{"formula": "single Ti adatom on Ti(0001) at −1.5% biaxial strain", "xc": "transition-state theory on r2SCAN+rVV10 with PBEsol's prefactor", "remark": "not checked against measurements", "adatom hop rate per path along the easy diffusion direction at 25 °C [s⁻¹]": 4.3e+07, "adatom hop rate per path along the easy diffusion direction at 100 °C [s⁻¹]": 3.1e+08, "adatom hop rate per path along the easy diffusion direction at 250 °C [s⁻¹]": 2.9e+09, "adatom hop rate per path along the easy diffusion direction at 400 °C [s⁻¹]": 1e+10}
{"formula": "isolated Mo adatom on Co(0001) with 25% Cu in the top layer", "xc": "transition-state theory on r2SCAN+rVV10 with RPBE's prefactor", "remark": "not checked against measurements; functionals disagree on its spin; the added element's arrangement is assumed", "adatom hop rate per path along the easy diffusion direction at 25 °C [s⁻¹]": 3800, "adatom hop rate per path along the easy diffusion direction at 100 °C [s⁻¹]": 270000, "adatom hop rate per path along the easy diffusion direction at 250 °C [s⁻¹]": 3.5e+07, "adatom hop rate per path along the easy diffusion direction at 400 °C [s⁻¹]": 5.1e+08}
{"formula": "a single Cu adatom on Cu(111) under 1.5% of biaxial compression", "xc": "transition-state theory on r2SCAN+rVV10", "remark": "not checked against measurements; only a scale, as the barrier is under 3 kT", "adatom hop rate per path along the easy diffusion direction at 25 °C [s⁻¹]": 2.7e+11, "adatom hop rate per path along the easy diffusion direction at 100 °C [s⁻¹]": 4e+11, "adatom hop rate per path along the easy diffusion direction at 250 °C [s⁻¹]": 6.3e+11, "adatom hop rate per path along the easy diffusion direction at 400 °C [s⁻¹]": 8.1e+11}
{"formula": "isolated Co adatom on Ta(110) with 25% Al in the top layer", "xc": "transition-state theory on RPBE with r2SCAN+rVV10's prefactor", "remark": "not checked against measurements; the added element's arrangement is assumed", "adatom hop rate per path along the easy diffusion direction at 25 °C [s⁻¹]": 0.025, "adatom hop rate per path along the easy diffusion direction at 100 °C [s⁻¹]": 19, "adatom hop rate per path along the easy diffusion direction at 250 °C [s⁻¹]": 38000, "adatom hop rate per path along the easy diffusion direction at 400 °C [s⁻¹]": 2.6e+06}
{"formula": "one Ru adatom on the Ir(111) surface biaxially compressed by 3%", "xc": "transition-state theory on RPBE with r2SCAN+rVV10's prefactor", "remark": "not checked against measurements", "adatom hop rate per path along the easy diffusion direction at 25 °C [s⁻¹]": 1.4e+09, "adatom hop rate per path along the easy diffusion direction at 100 °C [s⁻¹]": 6.1e+09, "adatom hop rate per path along the easy diffusion direction at 250 °C [s⁻¹]": 3.2e+10, "adatom hop rate per path along the easy diffusion direction at 400 °C [s⁻¹]": 8e+10}
{"formula": "lone Ru adatom on a double pseudomorphic Cu layer supported on Ru(0001)", "xc": "transition-state theory on RPBE", "remark": "not checked against measurements; the adatom is metastable, as it's lower once it enters or rearranges the surface; the added element's arrangement is assumed; the prefactor is assumed, and may be tenfold off; only a scale, as the barrier is under 3 kT", "adatom hop rate per path along the easy diffusion direction at 100 °C [s⁻¹]": 5.5e+11, "adatom hop rate per path along the easy diffusion direction at 250 °C [s⁻¹]": 1.7e+12, "adatom hop rate per path along the easy diffusion direction at 400 °C [s⁻¹]": 3.2e+12}
{"formula": "single Au atom adsorbed on Ag(111)", "xc": "transition-state theory on PBEsol with r2SCAN+rVV10's prefactor", "remark": "the same calculation in r2SCAN+rVV10 missed its lab check on barriers", "adatom hop rate per path along the easy diffusion direction at 25 °C [s⁻¹]": 3.7e+10}
{"formula": "single P atom adsorbed on Ni(111)", "xc": "transition-state theory on RPBE", "remark": "the same calculation in r2SCAN+rVV10 missed its lab check on barriers; only a scale, as the barrier is under 3 kT", "adatom hop rate per path along the easy diffusion direction at 400 °C [s⁻¹]": 3.1e+11}
{"formula": "isolated W adatom on O-terminated TiN(111) (a full O monolayer in place of the next N layer)", "xc": "transition-state theory on r2SCAN+rVV10", "remark": "this method missed its lab check on barriers; an idealized termination", "adatom hop rate per path along the easy diffusion direction at 25 °C [s⁻¹]": 1.2e-10, "adatom hop rate per path along the easy diffusion direction at 100 °C [s⁻¹]": 4.1e-06, "adatom hop rate per path along the easy diffusion direction at 250 °C [s⁻¹]": 0.63, "adatom hop rate per path along the easy diffusion direction at 400 °C [s⁻¹]": 470}
{"formula": "single Ru adatom on diamond(111), with one H on each top C atom", "xc": "transition-state theory on r2SCAN+rVV10", "remark": "this method missed its lab check on barriers; it has partly or wholly broken a bond of the surface; assumes that the spin changes freely along the path; the prefactor is assumed, and may be tenfold off", "adatom hop rate per path along the easy diffusion direction at 25 °C [s⁻¹]": 7.5, "adatom hop rate per path along the easy diffusion direction at 100 °C [s⁻¹]": 2300, "adatom hop rate per path along the easy diffusion direction at 250 °C [s⁻¹]": 1.8e+06, "adatom hop rate per path along the easy diffusion direction at 400 °C [s⁻¹]": 7.4e+07}
{"formula": "one Ga atom adsorbed on clean p(2×2)-reconstructed Si(100) with asymmetric dimers", "xc": "transition-state theory on rev-vdW-DF2 with r2SCAN+rVV10's prefactor", "remark": "the same calculation in r2SCAN+rVV10 missed its lab check on barriers; a lower route may have been missed", "adatom hop rate per path along the easy diffusion direction at 25 °C [s⁻¹]": 620000, "adatom hop rate per path along the easy diffusion direction at 100 °C [s⁻¹]": 1.5e+07, "adatom hop rate per path along the easy diffusion direction at 250 °C [s⁻¹]": 5.4e+08, "adatom hop rate per path along the easy diffusion direction at 400 °C [s⁻¹]": 4e+09}
{"formula": "single Mo atom adsorbed on Re(0001)", "xc": "transition-state theory on PBEsol with r2SCAN+rVV10's prefactor", "remark": "the same calculation in r2SCAN+rVV10 missed its lab check on barriers", "adatom hop rate per path along the easy diffusion direction at 25 °C [s⁻¹]": 6.6e+06, "adatom hop rate per path along the easy diffusion direction at 100 °C [s⁻¹]": 8.8e+07, "adatom hop rate per path along the easy diffusion direction at 250 °C [s⁻¹]": 1.7e+09, "adatom hop rate per path along the easy diffusion direction at 400 °C [s⁻¹]": 8.5e+09}